Calculated properties

## GaN (gallium nitride), Rh_Ga, charge 0, spin 1, about C3v symmetry, nucleus: Ga with 4 N at 1.94 to 1.96 Å, 3.22 Å from the atom with the most spin, mean of 3 alike
HSE06 hybrid DFT results
remark: the isotropic part lacks core polarization
gallium-69 hyperfine parameter along the principal axis of weakest coupling: 16.0 MHz
intermediate-magnitude principal value of the ⁶⁹Ga hyperfine tensor: 16.4 MHz
principal value of A(⁶⁹Ga) with the greatest magnitude: 20.1 MHz